First-principles data

Hf0.5Zr0.5O2:Na (6.25 cat%) in the monoclinic P21/c phase with compensating V_O on 4.69% of sites, stress-free, one quasi-random Hf15Zr15Na2O61 cell by r2SCAN+rVV10 → mean Bader charge of Na 0.87 e, mean Bader charge of Hf 2.71 e, mean Bader charge of Zr 2.67 e, mean Bader charge of O -1.35 e